r2SCAN run on InGaZnO4 (amorphous, low density, 5.53 g/cm³), O atom (bonded to 2 In and 2 Zn; 2.58 Å from the defect) at an O vacancy holding two H (charge 0; as two H on metals; the missing O was bonded to 2 In and 2 Zn; nearest metals In at 2.0 Å, Zn at 2.2 Å, In at 2.3 Å, Zn at 2.5 Å and Zn at 3.5 Å) (remark: not checked against measurements; a learned potential made the glass; with the core hole its sign may differ) finished: initial-state O 1s binding-energy shift (relative to its element's mean in the defect-free film) = -0.11 eV, initial-state O 1s binding-energy shift (relative to the same atom without the defect) = -0.01 eV